Simulation summary

compound & system & functional & length of the shortest adsorbate-to-surface N-Ir bond [Å] \\
\hline
NH adsorbed on Ir(111), with a quarter layer of O in fcc hollows (2×2) & coverage 0.98 per nm², intact & rev-vdW-DF2 & 2.00 \\